Simulation summary

| Formula | System | Functional | Remark | Result |
|---|---|---|---|---|
| asymmetric 41° intergranular boundary (1 0 1̄ 2̄)/(1̄ 6 5̄ 1̄6) in Ru (hcp) | - | r²SCAN + Landauer transport | this method missed its lab check | specific resistance (resistance × area) 0.696 fΩ m²; mean electron reflection probability for incidence from the (1 0 1̄ 2̄) grain 54.7 %; mean electron reflection probability for incidence from the (1̄ 6 5̄ 1̄6) grain 55.2 %; G/A (Landauer) 0.7898 ×10¹⁵ S/m² |
| hcp Ru(0001) / P63/mmc Al3Ir(11-20) junction | bottom-to-top order, 17:2 surface-cell match, maximum strain 2.5%, 9° twist between close-packed rows of successive crystals | PBEsol + Landauer transport | the same calculation in r2SCAN missed its lab check on sharp joins of pure metals; an idealized interface | specific resistance (resistance × area) 4.93 fΩ m²; mean electron reflectance for upward incidence from the lower Ru 91.8 %; ⟨R⟩ from the top Al₃Ir side 41.5 %; G/A (Landauer) 0.1354 ×10¹⁵ S/m² |